1. dimerized Ge(100) (2×1) with a single H chemisorbed on every dimer atom, recoil ejection of GeH from the surface, GeH fragment recoiling as a whole at 7.703 eV, direction 25° from the outward surface normal with azimuth drawn at random among open ones, held by 3 Ge-Ge bonds, Ge 1.45 Å down from the highest atom, 1.28 nm² cell, 0 K, one trajectory: r2SCAN molecular dynamics force pulling the GeH back (at 13.2 fs) 3.03 eV/Å, force pulling the GeH back (at 28.33 fs) 3.80 eV/Å, force pulling the GeH back (at 45.68 fs) 2.03 eV/Å, force pulling the GeH back (at 69.37 fs) 1.49 eV/Å, force pulling the GeH back (at 99.1 fs) 0.49 eV/Å, force pulling the GeH back (at 134.16 fs) 0.38 eV/Å